r²SCAN with spin–orbit coupling run on La3O3(AsO4) in C2/m, no. 12 finished: valence spin splitting = 0.00 meV, valence spin splitting coefficient α = 0.00 eV Å, conduction spin splitting = 0.00 meV, conduction spin splitting coefficient α = 0.00 eV Å
r²SCAN with spin–orbit coupling run on K2SnTe3O12 in R-3m, no. 166 finished: valence spin splitting = 0.00 meV, valence spin splitting coefficient α = 0.00 eV Å, conduction spin splitting = 0.00 meV, conduction spin splitting coefficient α = 0.00 eV Å
r²SCAN with spin–orbit coupling run on CaPdF6 in R-3m finished: valence spin splitting = 0.00 meV, valence spin splitting coefficient α = 0.00 eV Å, conduction spin splitting = 0.00 meV, conduction spin splitting coefficient α = 0.00 eV Å
r²SCAN with spin–orbit coupling run on C10H12BrNO2 in P2_1, no. 4 finished: valence spin splitting = 0.00 meV, conduction spin splitting = 0.00 meV